First-principles data

| Formula | System | Functional | Remark | Zero-point correction to the transition-state energy (relative to the separated reactants) [eV] |
|---|---|---|---|---|
| amorphous Si3N4 with 4.3 NH2 and 4.3 NH per nm² | reaction N-H* + Mn(iPr-amd)2 → N-Mn(iPr-amd)* + HiPr-amd (Mn(iPr-amd)2 = bis(N,N'-diisopropylacetamidinato)manganese), 2.33 nm² cell | r²SCAN+rVV10 | one patch of a glass that a learned potential made; the slab has a lower form | -0.03 |